Simulation summary

[GW (G0W0 from PBE)] cubic potassium iodide KI (Fm-3m): calculated lowest direct band-gap energy E_dir = 5.987 eV [lab value: band gap 6.3 eV (direct)]
[PET-OMat-S (machine-learned potential)] TiCrC2 (R-3m), +1.5% biaxial strain in the (0001) plane, other dimensions held: strain-induced change in total energy = 6.754 meV/atom, average in-plane stress (tensile positive) = 7.601 GPa
[WC] zirconium tin telluride ZrSn₂Te₆, atomically thin sheet: average DOS within approximately ±0.2 eV of the Fermi level = 0.328 states/eV per atom
[PET-MAD-S 1.6 (machine-learned potential)] SbAl2PAs2 (Imm2): formation enthalpy = -0.17 eV/atom
[RPBE] trigonal InGaPBi (P3m1): mean Fermi velocity ⟨vF⟩ = 3.317 10⁵ m/s
[DFT (PBE)] trigonal AgAuCuBi intermetallic (P3m1): average DOS within approximately ±0.2 eV of the Fermi level = 0.359 states/eV per atom
[PET-OMat-S (machine-learned potential)] zinc-blende GaSb (F-43m): Hill shear modulus = 30.32 GPa, isotropic Young's modulus in the Voigt–Reuss–Hill (VRH) scheme = 74.48 GPa, C11 = 74.48 GPa, C12 = 31.29 GPa, C44 = 38.05 GPa, isotropic Poisson ratio (VRH) = 0.228 [lab value: shear modulus 34 GPa (polycrystal, 298 K), Young's modulus 88 GPa (zincblende, isotropic polycrystal average), C11 88.5 GPa (ZnS type, single crystal, adiabatic), C12 40.4 GPa (cubic, 298 K), C44 43.3 GPa (single crystal, 298 K, adiabatic), Poisson's ratio 0.3 (sphalerite)]
[DFT (PBE)] cubic sodium telluride Na₂Te (Fm-3m): formation enthalpy = -0.94 eV/atom [lab value: formation enthalpy -349.4 kJ/mol (298 K)]
[PBE+D3(BJ)] chalcopyrite CdSiAs2 (I-42d): formation enthalpy = -0.07 eV/atom [lab value: formation enthalpy -74.5 kJ/mol]
[revPBE] tetragonal chromium molybdenum carbide CrMoC₂ (P4/mmm), on the lattice of CrTaC2: compression modulus = 215 GPa
[PET-OMat-S (machine-learned potential)] tetragonal neodymium platinum silicide NdPt₂Si₂ (I4/mmm): formation enthalpy = -1.03 eV/atom
[PBE+U] monoclinic calcium iron oxide Ca₄Fe₉O₁₇ (C2): formation enthalpy = -2.15 eV/atom